{"formula": "Ti2FeIr", "sg": "Fm-3m", "xc": "r2SCAN", "maximum local moment m_max [μ_B]": 1.97, "volume magnetization μ0M [T]": 0.18, "abs((N_↑ − N_↓)/(N_↑ + N_↓)) at EF [%]": 52, "FM stabilisation energy against the most favourable competing order [meV per magnetic atom]": 38}